Simulation summary

## α-cristobalite SiO2(101) with 4.9 NH2 per nm², etch step (*O)SiF3 + H2O(g) → *OH + SiF3(OH)(g) (H2O breaking the last Si-O back bond; once the site has reacted with 2 HF), 1.63 nm² cell
HSE06-D3(BJ)//r2SCAN+rVV10 results
remark: r2SCAN+rVV10 missed its lab check on barriers; the surface is metastable, as it has a lower form
forward barrier from the adsorbed state: 1.28 eV
TS energy relative to isolated reactants: 0.78 eV
reverse barrier from the adsorbed products: 1.04 eV
overall activation energy (maximum energy rise from any state to any later state, desorption included): 1.28 eV